DFT results

the gas-phase ion-pair formation e⁻ + CCl3I → CCl2I⁺ + Cl⁻ + e⁻ / PBE0-D3(BJ)//ωB97X-D3(BJ) (remark: not checked against measurements) / thermochemical reaction threshold ΔE(0 K): 7.07 eV